## monoclinic Sc3Sb2Te [C2/c]
r2SCAN results
average distance from Sb to its 6 nearest neighbors: 2.926 Å

## monoclinic In6BiSb2Se3 [C2/m]
PBEsol results
average distance from Sb to its 6 nearest neighbors: 2.957 Å
average distance from Bi to its 6 nearest neighbors: 3.008 Å

## orthorhombic Al3SbAs2 [Cmcm]
r2SCAN results
average distance from Sb to its 6 nearest neighbors: 2.831 Å

## KSbSSe [Cm]
PBEsol results
average distance from Sb to its 6 nearest neighbors: 2.835 Å

## triclinic La4BiSbAsTe [P-1]
r2SCAN results
average distance from Sb to its 6 nearest neighbors: 3.239 Å

## monoclinic BiSbP2Te6 [Cm]
r2SCAN+D3(BJ) results
average distance from Sb to its 6 nearest neighbors: 3.046 Å
average distance from Bi to its 6 nearest neighbors: 3.119 Å

## Bi3SbS2Se2Te2 [Pm]
HSE06+D3 results
average distance from Sb to its 6 nearest neighbors: 2.942 Å
average distance from Bi to its 6 nearest neighbors: 2.949 Å

## triclinic Bi3SbGe2O10 [P1]
r2SCAN results
average distance from Sb to its 6 nearest neighbors: 2.372 Å

## monoclinic Ba3Sr3BiSb2Cl3 [Cm]
r2SCAN results
average distance from Sb to its 6 nearest neighbors: 3.323 Å
average distance from Bi to its 6 nearest neighbors: 3.372 Å

## Bi3SbS2Se4 [Pm]
r2SCAN+D3(BJ) results
average distance from Sb to its 6 nearest neighbors: 2.850 Å
average distance from Bi to its 6 nearest neighbors: 2.938 Å

## Y6P2Sb3As [Cm]
r2SCAN results
average distance from Sb to its 6 nearest neighbors: 3.061 Å
average distance from As to its 6 nearest neighbors: 2.951 Å

## monoclinic Ge2Sb2Se5 [Cm]
r2SCAN results
average distance from Sb to its 6 nearest neighbors: 2.890 Å